Compound	System	Functional	Remark	χ (bulk CBM, two-surface average) [eV]
slab model of the tetragonal Hf₀.₅Zr₀.₅O₂ (100) surface (P42/nmc, free-standing, 8 cation layers)	indexed with a = 3.6 Å, b = 3.6 Å, c = 5.2 Å, alternating Hf/Zr layers, coverage of 3 HCl per 37 Å² surface cell on each side	one-shot HSE06 on r2SCAN+rVV10 orbitals and geometries	not checked against measurements; some molecules are loosely bound and turn easily; sensitive to the arrangement of H; the k-mesh can miss a band edge	3.18